(101) surface of α-cristobalite SiO2 with a single-silanol density of 4.9 nm⁻², surface O atom (bonded to H, and to C of the adsorbate; accepting an H bond from O, donating an H bond to O; 1.2 Å above the adsorbate-free surface's top heavy atom) beside reacted MeCHO (turned into C2H5O2 (with OH from the slab, on Si)), adsorbed at a surface density of 0.61 × 10¹⁴ per cm²; r²SCAN ΔSCF on r²SCAN+rVV10 geometries (remark: its lab check passed, but had no case like this; other products may be lower); O 1s core-level binding energy (CLBE, from the surface's pre-adsorption vacuum level, aligned to one measured peak) 538.55 eV; O 1s CLS relative to the substrate component 0.58 eV; O 1s initial-state shift vs. the substrate line 0.18 eV; screening component of the substrate-referenced oxygen 1s binding-energy shift 0.40 eV
low-density non-crystalline InGaZnO4 (mass density 5.24 g/cm³), O atom (bonded to 2 In, 1 Ga and 1 Zn; 2.93 Å from the defect) at interstitial H (charge -1; as H on metal; nearest metals Ga at 1.6 Å, Zn at 1.8 Å, Ga at 3.0 Å, Zn at 3.2 Å and Ga at 3.3 Å); LAK on r²SCAN geometries (remark: such values missed their lab check; a learned potential made the glass; usually not the lowest form at this charge); C_Q (e²qQ/h) of ¹⁷O -3.00 MHz